First-principles data

Formula; Symmetry; Theory; Result
tetragonal tristrontium silicate (Sr3SiO5); P4/ncc; HSE06 hybrid DFT; "calculated min. direct gap 5.59 eV; calculated band gap in the presence of spin-orbit coupling 5.56 eV"
Zn2SiAs2Se; I-4m2; HSE06 hybrid DFT; calculated min. direct gap 1.19 eV
tetragonal Pd2ZnS3; I-4m2; HSE06 hybrid DFT; calculated min. direct gap 2.05 eV
tetragonal Ga2GeTe; I-42d; r2SCANh; "calculated min. direct gap 1.18 eV; calculated band gap in the presence of spin-orbit coupling 1.00 eV; density ρ 5.35 g/cm^3; energy above the convex hull of competing phases -23 meV per atom"
orthorhombic AuHg2PO4; Pbam; HSE06 hybrid DFT; "calculated min. direct gap 2.03 eV; calculated band gap in the presence of spin-orbit coupling 2.03 eV"
MoAs2Te2; P3m1; HSE06 hybrid DFT; calculated min. direct gap 1.42 eV
orthorhombic magnesium ditelluride (MgTe2); Pnnm; HSEsol; "calculated min. direct gap 1.42 eV; calculated band gap in the presence of spin-orbit coupling 1.39 eV; density ρ 5.26 g/cm^3; energy above the convex hull of competing phases 47 meV per atom"
trigonal AlSiHSe; P-3m1; HSE06 hybrid DFT; calculated min. direct gap 2.57 eV
tetragonal Pb4CaSe5; I4/m; r2SCAN+rVV10; calculated min. direct gap 1.31 eV
tetragonal Al3Ru; P42/mnm; HSE06 hybrid DFT; calculated min. direct gap 1.23 eV
monoclinic TaOBr2; C2/m; r2SCAN+D4; calculated min. direct gap 1.34 eV
cubic Sn2Sr6NF; Fm-3m; HSE06 hybrid DFT; calculated min. direct gap 0.35 eV